First-principles data

bare β-Si3N4(10-10), C atom (in C6H6N; bonded to H and 2 C, and to Si of the surface) of reacted aniline (split into C6H6N (on Si) and H (on N)), coverage 0.76 per nm² / HSE06 ΔSCF on r²SCAN+rVV10 geometries (remark: its lab check passed, but had no case like this; other products may be lower; less sure, as electrons probably drifted into a level that the hole pulls down) / C 1s binding energy (referenced to the vacuum level of the adsorbate-free surface, calibrated to one measured line) 291.60 eV
gaseous Ag3(C5HF6N2)3 in the saturated vapor over solid Ag3(C5HF6N2)3 (C5HF6N2 has SMILES FC(F)(F)c1cc(C(F)(F)F)[n-]n1), molecular crystal, space group P-1, 2 formula units per primitive cell, an ordered model of a disordered crystal / r²SCAN-D4//rev-vdW-DF2 (remark: the same calculation in rev-vdW-DF2 missed its lab check on differences between like compounds; melting and decomposition are ignored; this method overstates metal-organics' vapor pressures, on average over tenfold; a very soft mode may overstate the entropy and pressure) / vapor mole fraction yi at P_sat = 1 Torr 1
non-crystalline InGaZnO4, reaction Ga-O + H2O → Ga-OH + H-O of one molecule with one Ga-O bond, at one 1.84 Å bond picked as typical, with the attacked Ga bonded to 4 O, and the leaving O to 2 Ga and 1 Zn at angles of 115° and 122° to the bond / PBE0-D3(BJ) on r²SCAN+rVV10 geometries (remark: a learned potential made the glass; the attacked bond doesn't fully break; a higher saddle may lie on the way) / theoretical transition-state band gap at Γ 3.36 eV
arsenic(III) selenide (As2Se3) (C2/m, #12), Pb incorporated on the As sublattice, on the 4i site with 3 Se neighbours at a mean 2.47 Å / hybrid DFT (HSE06) / closest lead–selenium distance, charge state -1 2.83 Å / Pb displacement from the ideal lattice site, charge state -1 0.47 Å
yttrium aluminum garnet (Y3Al5O12), P incorporated on the Y sublattice / hybrid DFT (HSE06) / minimum stable charge state -2 e
amorphous HfO2 sandwiched between TaN(001) electrodes with 4.8 additional O atoms/nm², Hf atom (bonded to 6 O at 1.98 to 2.28 Å; bonded to the added O; 3.0 Å into the amorphous HfO2 from the electrode's outer plane) at interstitial O (1.9 Å into the amorphous HfO2 from the electrode's outer plane) in a stack / LAK ΔSCF on r²SCAN geometries (remark: atoms' shifts narrowly missed their lab check; one small model of the interface; the stack has a lower, rebuilt form; includes a wider rearrangement of the stack; without the defect, a final state screened by an electron from the metal, up to 1 eV under the poorly screened one; a final state screened by an electron from the metal, up to 1 eV under the poorly screened one; the frozen core made Hf's shifts 21% too large in test molecules) / Hf 4f CLS vs. the same atom with the defect absent -0.08 eV
alpha-cristobalite SiO2 (101) surface carrying 4.9 × 10¹⁴ single silanols/cm², band of the antisymmetric Si-C stretch of CH3 bonded to Si (mixed with the rock of CH3 bonded to Si; one mode per cell) at the reacting site before the step O-SiMe3* + ZnEt2 → O-ZnEt* + SiMe3Et (earlier: SiMe3(NMe2) binds at O-H and loses NMe2 as HNMe2), 1.6 nm² cell / r²SCAN+rVV10 / average length of the stretching bonds 1.860 Å / Cartesian force constant of the bonded pair projected onto the bond axis 15.3 eV/Å²
the aqueous cleavage of the Si-C bond of Si(OSiH3)2(OH)-CH3 (a cluster model of a low-k organosilicate) by water (helped by NH3), 3 further explicit waters, etchant at 1 mol/L, associative path / LC-ωPBE-D3(BJ)/SMD//B3LYP-D4 (remark: this method missed its lab check) / G_rel of the reactant complex (RC) at 25 °C, with the infinitely separated reactants set to zero 19.7 kJ mol⁻¹ / ΔG at 25 °C from the separated reactants to the first transition state (Si–O bond formation with hydrogen transfer) 68.5 kJ mol⁻¹ / ΔG(separated reactants → intermediate adduct) at 25 °C 60.7 kJ mol⁻¹ / ΔG of TS2 vs. separated reactants (Si–C cleavage + H transfer, 25 °C) 168.9 kJ mol⁻¹ / Gibbs free energy change from the separated reactants to the product complex at 25 °C -73.1 kJ mol⁻¹